CuTl5 (P4/mmm), on the lattice of CuIn5
functional: r²SCAN
average distance from each atom to its closest neighbor: 3.018 Å
first-shell ⟨d⟩ at the Tl site: 3.246 Å